First-principles data

crystal  space group  case  method  remark  result
ordered Sn₀.₂₅Ge₀.₁₂₅Si₀.₆₂₅  #46  -  PBEsol  -  Hill-averaged shear modulus G_H 43.71 GPa; E_VRH 109.0 GPa; highest Γ-point phonon frequency of the simulation cell 434.5 1/cm; energy per atom referenced to the Amm2 atomic arrangement 7.740 meV atom⁻¹; Poisson's ratio (Voigt–Reuss–Hill average) 0.246; Vickers hardness predicted by an empirical model 6.600 GPa
yttrium oxide iodide  #166  +2.4% biaxial strain parallel to (0001)  r²SCAN+D3(BJ)  -  unit cell dimension a 3.997 Å; lattice constant c 31.61 Å; mass density 5.280 g/cm^3; mean NN distance 2.521 Å; smallest first-neighbour distance of iodine 3.143 Å; longest center-to-vertex distance in the I coordination polyhedron 3.143 Å
V6WSi  Pm-3  -  SevenNet-0 (machine-learned potential)  -  Hill-averaged shear modulus G_H 46.39 GPa; E_VRH 129.5 GPa; C11 261.5 GPa; C12 178.8 GPa; C44 50.09 GPa; Poisson's ratio (Voigt–Reuss–Hill average) 0.395
KMnVF₆  #149  -  r²SCAN  -  unit cell dimension a 5.461 Å; lattice constant c 5.545 Å; mass density 3.002 g/cm^3; mean NN distance 2.048 Å
CsCl-type caesium bromide  #221  -2.4% biaxial strain parallel to (110)  PBEsol  -  volume per atom 37 Å3/atom
carbon diselenide  #62  -  r²SCAN+D3(BJ)  -  mass density 3.219 g/cm^3; mean NN distance 1.692 Å; length of lattice vector b 6.796 Å; lattice constant c 5.934 Å; mean first-shell distance at the Se site 1.692 Å
CoCuInSb  #10  -0.8% uniaxial strain parallel to [010]  WC  -  density of states within about 0.2 eV of the Fermi energy 0.557 states/eV per atom
AuCuS  Cmcm  -  r²SCAN  doubtful: the gap is so narrow that the bands may be crossed or inverted  calculated band-gap energy 0.1 eV